compound & space group & system & functional & remark & bulk modulus B$_{0}$ [GPa] \\
\hline
Fe$_{2}$CuAuO$_{4}$ & #187 & - & SevenNet-l3i5 (machine-learned potential) & - & 138 \\
Hg2Cd3SSe4 & R3m & - & PET-MAD-S 1.6 (machine-learned potential) & - & 49 \\
AgPdRhZr & #47 & same cell size and shape as ZrRhPdCu & GGA-PBEsol & - & 263 \\
TiGd$_{3}$O & #115 & same cell size and shape as Gd$_{3}$ZrO & MACE-MPA-0 (machine-learned potential) & - & 63 \\
Ga$_{3}$PAs$_{2}$ & #164 & same cell size and shape as In$_{3}$PAs$_{2}$ & GFN1-xTB (tight binding) & - & 68 \\
Pd$_{2}$F$_{5}$ & #15 & - & PET-OMat-S (machine-learned potential) & - & 48 \\
ZrPt$_{3}$O & #221 & same cell size and shape as Ti$_{3}$ZrO & r²SCAN & - & 225 \\
BiLiOSe & #129 & - & SevenNet-l3i5 (machine-learned potential) & - & 70 \\
TiTaBa$_{2}$O$_{6}$ & #123 & - & HSE & - & 184 \\
MnRh2TeO8 & P2/m & - & MACE-MPA-0 (machine-learned potential) & doubtful & 147 \\
InAlO3 & R3c & on the lattice of BiAlO3 & GGA-PBEsol & - & 127 \\
CaMgPH & P63mc & - & MACE-MPA-0 (machine-learned potential) & - & 55 \\
Zn$_{2}$CoMn & #139 & under an applied pressure of 3 GPa & SevenNet-l3i5 (machine-learned potential) & doubtful: it relaxed to a cell whose proportions differ from the given one's by over 8% & 161 \\
AlPtV & #194 & - & GGA-PBEsol & - & 199 \\
Co$_{5}$W & #65 & - & GGA-PBEsol & - & 263 \\
Mn$_{2}$Ti$_{7}$ & #12 & - & SevenNet-l3i5 (machine-learned potential) & - & 132 \\
Al$_{4}$Cu$_{2}$Co & #166 & - & SevenNet-0 (machine-learned potential) & - & 120 \\
Cu$_{3}$PtNi$_{3}$ & #160 & - & SevenNet-l3i5 (machine-learned potential) & - & 173 \\
GaNi$_{2}$Cr & #123 & - & r²SCAN & - & 164 \\
AuRhBa$_{4}$ & #12 & - & r²SCAN & - & 13 \\
Pd$_{4}$ZrHf$_{2}$Ge$_{2}$Si$_{2}$ & #71 & - & PET-OMat-S (machine-learned potential) & - & 157 \\
Zn$_{2}$SeO & #115 & - & PBEsol+U & - & 97 \\
Hf2Ni2Zn3 & C2/m & - & MACE-MPA-0 (machine-learned potential) & - & 129 \\
Fe$_{3}$VTa$_{2}$ & #166 & - & GGA-PBEsol & - & 239 \\
GaMnCo$_{2}$ & #123 & P4/mmm-ordered, unlike-pair fraction 67% & PET-OMat-S (machine-learned potential) & - & 179 \\
Li3WO3H3 & R3 & - & vdW-DF & - & 44 \\
NiSr$_{2}$O$_{3}$F & #129 & - & GGA-PBEsol & - & 114 \\
MoTa$_{5}$ & #65 & - & EAM (force field) & - & 202 \\
Rb2BaPb2Te4 & C2/m & - & PET-OMat-S (machine-learned potential) & - & 13 \\
Al$_{5}$CoNb & #123 & - & PET-OMat-S (machine-learned potential) & - & 111 \\
Cd2Sn3O8 & C2/m & - & r²SCAN & - & 118 \\
PtCdF$_{6}$ & #163 & - & SevenNet-0 (machine-learned potential) & - & 35 \\